Calculated properties

## formation of PtH(OH)(PF<sub>3</sub>)<sub>3</sub> from Pt(PF<sub>3</sub>)<sub>3</sub> and H<sub>2</sub>O by gas-phase oxidative addition
ωB97M-V//ωB97X-D3(BJ) results
remark: this method missed its lab check on transition metals' reaction enthalpies; a species has a lower, rearranged form
reaction enthalpy at 298 K: 94.3 kJ/mol
Gibbs energy of reaction at 100 °C and 1 bar: 146.8 kJ/mol
Gibbs energy of reaction at 200 °C and 1 bar: 161.2 kJ/mol
Gibbs energy of reaction at 300 °C and 1 bar: 175.5 kJ/mol
Gibbs energy of reaction at 400 °C and 1 bar: 189.6 kJ/mol

## the gas-phase oxidative addition Ir(MeCp) + CH3CH2I → Ir(C2H5)(MeCp)I
r2SCAN-D4//ωB97X-D3(BJ) results
remark: the same calculation in ωB97M-V missed its lab check on transition metals' reaction enthalpies; strong spin-orbit coupling is left out
reaction enthalpy at 298 K: -390.3 kJ/mol